Calculated properties

formula & space group & system & expt. & theory & result \\
\hline
hexagonal BaAuIn & P-6m2, no. 187 & - & - & hybrid DFT (HSE06) & V/N 31 Å³ per atom \\
monoclinic AgCuAl2S2Te2 & C2, no. 5 & - & - & DFT (r2SCAN) & lowest optical phonon frequency at Γ (imaginary shown as negative) 34.57 1/cm \\
tetragonal Ti2Ni & I4/mmm, no. 139 & - & - & hybrid DFT (HSE06) & D(E) averaged from about 0.2 eV below to about 0.2 eV above EF 0.511 states/eV per atom; mean Fermi velocity ⟨vF⟩ 5.039 10⁵ m/s \\
cubic ZrIrCuIn & F-43m, no. 216 & - & - & TM & E_f -0.4 eV atom⁻¹ \\
RhPdZnAl & P4mm & +3% uniaxial strain along [110], other dimensions held & - & DFT (r2SCAN) & ⟨dNN⟩ 2.581 angstrom; shortest Pd–neighbor distance in the first coordination shell 2.629 angstrom; maximum first-shell bond length around palladium 3.067 angstrom \\
trigonal KLiPdCl6 & P312, no. 149 & - & - & DFT (PBEsol) & incompressibility 15 GPa \\
monoclinic Zn2Ge2P3Bi & C2, no. 5 & - & - & DFT (LDA) & V/N 21 Å³ per atom \\
trigonal ZnHfN2 & P3m1, no. 156 & uniaxial strain ε = +1.5% along [0001] & - & hybrid DFT (HSE06) & calculated direct gap Eg,dir 3.500 eV \\
cubic VCr3 & Fm-3m, no. 225 & - & - & RPA@r²SCAN & alloy formation energy referenced to the Im-3m phases of vanadium and chromium -44.20 meV per atom \\
tetragonal PbO2 & I4_1/amd, no. 141 & +1.5% isotropic strain within the (100) plane & unstrained PbO2 (β, P42/mnm): optical gap = 1.7 eV & hybrid DFT (HSE06) & calculated band-gap energy 0.5 eV \\
orthorhombic LaYPt2 & Amm2, no. 38 & -0.8% isotropic strain within the (001) plane & - & DFT (r2SCAN) & D(E) averaged from about 0.2 eV below to about 0.2 eV above EF 0.668 states/eV per atom; mean Fermi velocity ⟨vF⟩ 4.818 10⁵ m/s; energy difference ΔE with respect to the unstrained lattice 1.271 meV per atom; average in-plane stress (tensile positive) -1.053 GPa \\
cubic Mn3ZnC & Pm-3m, no. 221 & - & saturation moment per atom = 0.948 μB (perovskite, printed per Mn atom) & HISS & magnetization M 2.3 μ_B/atom \\